Simulation summary

Cu3ZrTeI5 (P31); r²SCAN+rVV10; net magnetization: 0.00 μ_B/atom
Li2ScAg11B4 (P-3m1); GGA-PBEsol; G-modulus: 40 GPa; Young's modulus: 105 GPa
AcPaO4 (I41/amd); HSE; calculated E_g^dir: 4.27 eV
Fe2CoNi (Fm-3m), compare: mixture; RPBE against the same mixture relaxed again; energy above the competing-phase mixture (RPBE): 87 meV per atom
CsCuMgTe3 (Cmcm); r²SCAN; bandwidth of hyperbolic dispersion: 2.02 eV; chroma: 11; L*: 66; color coordinate a*: 5; colour coordinate b*: 10; smallest eigenvalue of the plasma frequency tensor: 0.22 eV
NOF (Pnma); r²SCAN+rVV10; bulk modulus B: 9 GPa
BeAlB4 (Cmcm); rev-vdW-DF2; mass per unit volume: 2.71 g/cc; formation energy with respect to competing phases: 23 meV per atom; DOS(E_F): 0.10 per eV per atom
Sc3TaS7 (10-14) surface (R-3); r²SCAN; specific surface energy: 0.45 J m-2
ZnMn3O7 (R-3); r²SCAN with the gap of HSE06, with independent particles; k_film(365 nm): 0.02; 365 nm refractive index (RI) of the film: 2.85
Ta2V4O9 (Pbcn); r²SCAN+U; net magnetization: 0.00 μ_B/atom
Bi2Ti2O7 (Ima2); r²SCAN; mass per unit volume: 7.25 g/cc; formation energy with respect to competing phases: 18 meV per atom; cohesive energy (E_coh): 5.49 eV per atom
K2Mg4Bi2TeSe (P21); r²SCAN+rVV10; net magnetization: 0.00 μ_B/atom
ScCo2In (331) surface (Fm-3m); r²SCAN; work function Φ: 3.86 eV
W2RhPt3 (Pmm2); r²SCAN; G-modulus: 155 GPa; Young's modulus: 399 GPa
WFeGe (F-43m), temperature: 300; r²SCAN; c-axis κ_lat at 300 K from first-principles Boltzmann transport (r²SCAN): 33.81 W/(m K)
Ga3SiTe2 (R3m); r²SCAN+D4; bulk modulus B: 34 GPa